Simulation summary

Q: What does r²SCAN give for SrVN2 [P21/c, monoclinic]?
A: The average Bader volume of Sr is 17.8 Å3, the average Bader volume of V is 9.1 Å3 and the average Bader volume of N is 16.5 Å3.